DFT results

Q: What does DFT (PBEsol) give for Ta2Nb2AsP3 (Cm)?
A: The E_f is -0.97 eV atom⁻¹.

Task: estimate the vdW-DF-cx result for KTl2NbSe4 (I-42m, #121).
Answer: E_f -0.81 eV atom⁻¹

Task: estimate the DFT-LDA result for Sc2S2Se (R-3m, #166).
Answer: E_f -1.91 eV atom⁻¹

Q: What does r²SCAN+SOC give for NbTi2SiC4 (P3m1)?
A: The E_f is -0.21 eV atom⁻¹.

Q: What does DFT (PBEsol) give for In3Ga3As4P2 (P3m1, #156)?
A: The E_f is -0.24 eV atom⁻¹.

Task: estimate the DFT (PBEsol) result for Mo4SnPN2 (P-6m2).
Answer: E_f -0.30 eV atom⁻¹

Q: What does r2SCAN meta-GGA give for In2Al2N3As (Cm, #8)?
A: The E_f is -0.48 eV atom⁻¹.

Task: estimate the DFT (PBEsol) result for MgPbSn2Te4 (P2/m, #10).
Answer: E_f -0.42 eV atom⁻¹

Q: What does r²SCAN-L give for Nb4InC2Te (P-6m2, #187)?
A: The E_f is -0.44 eV atom⁻¹.

Q: What does PBEsol+D3(BJ) give for AuNCO (Cmcm, #63) (remark: doubtful: it includes the strain energy of another functional's geometry)?
A: The E_f is 0.42 eV atom⁻¹.

Task: estimate the DFT (PBEsol) result for ordered Cs1.5Na0.5Mo0.5W0.5O4 (P3m1, #156).
Answer: E_f -2.18 eV atom⁻¹

Q: What does DFT (PBEsol) give for LiAgTe (Cmme)?
A: The E_f is -0.42 eV atom⁻¹.

Task: estimate the r2SCAN meta-GGA result for Nb2WCN2 (Amm2, #38).
Answer: E_f -0.76 eV atom⁻¹

Q: What does r²SCAN+rVV10 give for MgNb2B6 (P6/mmm, #191)?
A: The E_f is -0.61 eV atom⁻¹.

Task: estimate the DFT (PBEsol) result for MoCu2Ni (P4/mmm, #123).
Answer: E_f 0.39 eV atom⁻¹

Q: What does MS-PBEl give for ScInS2 (R-3m)?
A: The E_f is -1.30 eV atom⁻¹.